First-principles data

PET-OMAD-S (machine-learned potential) predicts that the orthorhombic Rb2AgTaS4(010) surface in Fddd (13.5 Å thin film) has a γ_surf of 0.2 J/m².

BEEF-vdW gives the orthorhombic Mn6Co5Ni(001) surface in Immm (6.0 Å thin film) (remark: doubtful: it includes the strain energy of another functional's geometry) a γ_surf of 2.5 J/m².

rev-vdW-DF2 predicts that the trigonal Si3CGe2(11-20) surface in P3m1 (3.6 Å thin film) (remark: doubtful: it includes the strain energy of another functional's geometry) has a γ_surf of 0.6 J/m².

r²SCAN+SOC predicts that the monoclinic AgZn4(001) surface in C2/m (16.5 Å thin film) (remark: doubtful: it includes the strain energy of another functional's geometry) has a γ_surf of 0.9 J/m².

PET-OMAD-S (machine-learned potential) gives the tetragonal ZrPdAg(110) surface in I4mm (7.4 Å thin film) a γ_surf of 1.5 J/m².

HSE gives the (110) surface of Zr4NiZn3 in P4/mmm (9.2 Å film) (remark: doubtful: it includes the strain energy of another functional's geometry) a γ_surf of 1.7 J/m².

SevenNet-0 (machine-learned potential) predicts that the cubic TiMnCoGe(110) surface in F-43m (6.1 Å thin film) has a γ_surf of 1.5 J/m².

r²SCAN gives the (11-20) surface of CaCuZnAl in R3m (6.4 Å film) a γ_surf of 1.1 J/m².

GGA-PBEsol gives the (010) surface of TiTaAl2C4 in C2/m (6.2 Å film) a γ_surf of 2.8 J/m².

BLYP predicts that the orthorhombic RbH2OF(010) surface in Pnma (8.3 Å thin film) (remark: doubtful: it includes the strain energy of another functional's geometry) has a γ_surf of 0.2 J/m².

MACE-MPA-0 (machine-learned potential) predicts that the tetragonal WCo3(100) surface in I4/mmm (8.9 Å thin film) has a γ_surf of 3.0 J/m².

HSE gives the CrB-type vanadium monoboride(100) surface (6.0 Å thin film) (remark: doubtful: it includes the strain energy of another functional's geometry) a γ_surf of 4.8 J/m².